Mg solute at the Σ19(116)[11̄0] symmetric tilt GB in bcc Mo, taking the place of molybdenum atoms, 1.63 solute atoms per square nanometre by DFT (r2SCAN) → closest Mg-Mo approach 2.72 Å, magnesium solute charge by Bader partitioning 1.56 e, extra boundary-normal displacement of the grains compared with the clean boundary (positive = expansion) 0.02 Å